r²SCAN predicts that InV<sub>4</sub>GeN<sub>2</sub> in P-6m2 has a lattice constant a of 3.002 Å, a lattice constant c of 12.61 Å, a density of 7.074 g/cm³ and a mean distance to the nearest neighbour of 2.191 Å. r²SCAN gives Y2CrN in R-3m (-1.5% biaxial strain in the (0001) plane) a lattice constant a of 3.398 Å, a lattice constant c of 23.96 Å, a density of 5.070 g/cm³, a mean distance to the nearest neighbour of 2.616 Å, a shortest distance from Cr to its first shell of neighbours of 3.268 Å and a longest distance from Cr to its first shell of neighbours of 3.398 Å.